barium scandium hafnium oxide (Ba2ScHfO6) (space group Fm-3m, No. 225) by PET-OMAD-S (machine-learned potential) (remark: without LO-TO splitting) => highest phonon wavenumber at q = 0 (without LO–TO splitting) 740 1/cm
Hg3ZnSe2Te2 (space group R3m) by Stillinger-Weber (force field) => bulk modulus 49 GPa